DFT results

| crystal | space group | system | theory | remark | result |
|---|---|---|---|---|---|
| Ta2Ni3Ge | P6_3/mmc | (10-10)-oriented surface, thickness t = 8.4 Å | r2SCAN | - | vacuum work function 4.46 eV |
| CsRbMgSn | Amm2 | phosphorus-on-tin substitution (P_Sn) (site 1 of 2), 1/8 substitution | PET-OMat-S (machine-learned potential) | - | substitution energy -0.39 eV |
| La6Pd13Zn4 | Im-3m | platinum-on-palladium substitution (Pt_Pd) (6-fold site), 1/26 substitution | PBEsol | - | substitution energy -0.82 eV |
| Mg2Cd3ZnTe6 | Cm | neutral zinc-on-magnesium antisite defect (Zn_Mg) (site 2 of 2), 36 atoms per supercell, pure elements as reference | HSE06 | doubtful: it includes the strain energy of another functional's geometry | energy of formation 0.92 eV |
| Ti2TaNb8 | C2/m | - | LDA | - | average DOS within approximately ±0.4 eV of the Fermi level 1.491 states/eV per atom |
| NiAuSn2 | Pmmn | - | PBEsol | - | Debye temperature ΘD from the average sound velocity 195.4 K |
| Rh6CuNiAl4 | I4/mmm | - | r2SCAN | - | heat of formation -0.78 eV per atom |
| HgZn4STe4 | R3m | (11-20) surface, 4.3 Å film | HSE06 | - | γ_surf 0.13 J/m² |
| MnFeS3 | P21/m | (010) surface, 6.5 Å film | PBEsol | doubtful | magnetic moment 0.29 Bohr magnetons per atom |
| Rb2AsSnH | P21/m | - | r2SCAN | - | heat of formation -0.42 eV per atom |
| CaScCu2Ge2 | P-3m1 | (11-20) surface, 8.4 Å film | PBEsol | - | average DOS within approximately ±0.2 eV of the Fermi level 0.471 states/eV per atom |
| Co2Pd | P-62m | neutral palladium vacancy (V_Pd), calculated in a cell of 36 atoms | r2SCAN | - | average nearest-neighbor outward relaxation at the defect site -0.047 Å; largest host-atom relaxation distance 0.175 Å |
| NaSnBr3 | - | chlorine-on-bromine substitution (Cl_Br) (next to 3 Na and 3 Sn) in a sheet, 1/12 substitution | HISS+SOC | - | VBM depth below vacuum 7.03 eV |
| YRhGe | Pnma | (110) surface, 5.4 Å film | HSE06 | doubtful | vacuum work function 3.43 eV |
| Pt4ZnAu3 | Fmm2 | - | r2SCAN | - | calculated band gap 0.00 eV |
| Mn3Si | R-3m | - | r2SCAN | - | average DOS within approximately ±0.4 eV of the Fermi level 0.797 states/eV per atom; spin polarization ratio near the Fermi energy -34.23 %; modulus of rigidity (Hill average) 83.59 GPa; modulus of elasticity (Hill average) 212.2 GPa; single-crystal elastic constant C11 317.1 GPa; single-crystal elastic constant C12 92.05 GPa |
| Pd3Au4 | Immm | neutral palladium vacancy (V_Pd) (next to 9 Au and 3 Pd), calculated in a cell of 35 atoms | r2SCAN | - | average DOS within approximately ±0.4 eV of the Fermi level 0.595 states/eV per atom |
| Ni2ZnAl2 | P-3m1 | - | r2SCAN | - | average DOS within approximately ±0.4 eV of the Fermi level 0.409 states/eV per atom |
| Ta2MoSi2C5 | P3m1 | aluminum-on-silicon substitution (Al_Si) (site 1 of 2), 1/8 substitution | r2SCAN | - | lattice parameter along the a axis 3.236 Å; c-axis lattice parameter 13.69 Å; average distance from the dopant site to its 4 nearest neighbors 2.035 Å; relative change in volume per atom 0.588 % |
| Ag2ZnSnS3Te | P1 | phosphorus-on-tellurium substitution (P_Te), 1/4 substitution | r2SCAN | - | net spin magnetic moment per cell 0.996 μB; largest atomic spin magnetic moment 0.258 μB |
| CsIBr | Cm | - | HSE06 | - | density 3.401 g/cc; average nearest-neighbour interatomic distance 3.203 Å; lattice parameter along the a axis 9.602 Å; unit cell dimension b 7.178 Å; c-axis lattice parameter 9.635 Å; β (conventional cell) 92.27 degrees |
| Li2NbOsO6 | R-3 | vanadium-on-osmium substitution, 1/4 substitution | r2SCAN | not the ground state | lattice parameter along the a axis 5.109 Å; c-axis lattice parameter 13.52 Å; average distance from the dopant site to its 6 nearest neighbors 1.885 Å; relative change in volume per atom -1.284 % |
| Hf2Pt | Fd-3m | - | SCAN+rVV10 | doubtful: it includes the strain energy of another functional's geometry | heat of formation -0.98 eV per atom |
| CaCuO2 | Cmmm | neutral calcium vacancy (V_Ca), calculated in a cell of 32 atoms | r2SCAN | - | average DOS within approximately ±0.4 eV of the Fermi level 0.543 states/eV per atom |
| YNi4Zn8 | C2/m | palladium-on-nickel substitution (Pd_Ni), 1/8 substitution | r²SCAN+rVV10 | - | average DOS within approximately ±0.4 eV of the Fermi level 0.478 states/eV per atom |
| MgVI4 | P2/m | sheet, 2 layers | MS1 | - | magnetic moment 0.50 Bohr magnetons per atom |
| La2Ni4AlP3 | P-4m2 | Ga substituting for Al, 1 in 4 | PBEsol | - | average DOS within approximately ±0.4 eV of the Fermi level 0.562 states/eV per atom |
| Zr4InGeN2 | P-6m2 | (11-20) surface, 6.5 Å film | r2SCAN | - | γ_surf 1.64 J/m² |
| Ba5SSe4 | Immm | - | PBEsol+D3(BJ) | doubtful | electron effective mass m* 0.38 m_0 |
| Ti4S6TeSe | Cm | - | rev-vdW-DF2 | - | average DOS within approximately ±0.4 eV of the Fermi level 0.343 states/eV per atom; E_mix (ref. Ti2S3Se and Ti2S3Te, both Pm) 2.919 meV atom⁻¹ |
| MgYPd5P2 | P4/mmm | neutral magnesium vacancy (V_Mg), calculated in a cell of 36 atoms | HISS | - | average DOS within approximately ±0.4 eV of the Fermi level 0.184 states/eV per atom |
| AgH3NBr | P21/m | Hg substituting for Ag, 1 in 8 | PBEsol | - | net spin magnetic moment per cell 1 μB; largest atomic spin magnetic moment 0.205 μB |